- Ga1 In1 S3 [Cmc2$_1$, orthorhombic]: HSE06+D3 (remark: with a line 97% as strong at 332 cm⁻¹) wavenumber of the most intense Raman band calculated with HSE06 112 1/cm